bare Si(001)-2×1, band of the Ge-Si stretch of SiH bonded to two Cl and Ge (mixed with the motion of the slab's own bonds; one mode per cell) at the reacting site after the step SiH2Cl2(g) → SiHCl2* + H* (at the two atoms of one dimer (bare Si and bare Ge)), in-plane cell area of 2.4 nm² by rev-vdW-DF2 (remark: the product may have lower forms) -> harmonic vibrational wavenumber ν̃ 345 cm⁻¹
alpha-quartz SiO₂, C_{Si}, charge +1, C1 symmetry, local vibrational mode: the 2nd highest of 2 by PBEsol at r2SCAN's lattice (remark: its lab check passed, but had no case like this) -> ω_harm 1479 cm⁻¹
monoclinic HfO₂ in P2₁/c, #14, Si_{Hf}-Oᵢ, charge 0, at a 4-fold site of O, C1 symmetry, local vibrational mode: the 2nd highest of 2, mainly a stretch of O-Si by RPBE at r2SCAN's lattice (remark: its lab check passed, but had no case like this; may lie within the host's longitudinal optical band) -> ω_harm 807 cm⁻¹
beta-Si₃N₄ in P6₃/m, #176, Al_{Si}-Hᵢ, charge 0, C1 symmetry, local vibrational mode: the 5th highest of 5, mostly of atoms other than the defect's H, in a phonon gap by r²SCAN (remark: its lab check passed, but had no case like this; may lie within the host's longitudinal optical band) -> ω_harm 763 cm⁻¹